Computed values

crystal, space group, case, functional, energy measured from that of the C2/m ordering with an unlike-pair fraction of 67% [meV per atom]
Na2AgAl3O6, C2/m, C2/m order with 56% unlike pairs, PBEsol, -3.754